HISS gives LaCuO in P4/nmm a lowest optical phonon at the zone centre (negative if imaginary) of -26.25 cm⁻¹. r²SCAN gives TiPt$_6$Pd in P4/mmm (at 5 GPa) a lowest optical phonon at the zone centre (negative if imaginary) of 89.08 cm⁻¹.